Calculated properties

- MgCd₂SSe₂ (space group P3̄m1, No. 164): DFT-PBEsol bulk modulus K 73 GPa